Computed values

Calculations on Au_Rh (next to 7 Mg, 6 Rh and 1 V) in Mg3VRh4 intermetallic in R-3m (1 of 16 replaced) with r²SCAN yield an average DOS within approximately ±0.4 eV of the Fermi level of 0.421 states/eV per atom.
Calculations on P substituting for N (next to 4 Hf, 1 V and 1 W) in HfV2WN2 in P4mm (12.5% P) with MS0 yield an average DOS within approximately ±0.4 eV of the Fermi level of 0.535 states/eV per atom.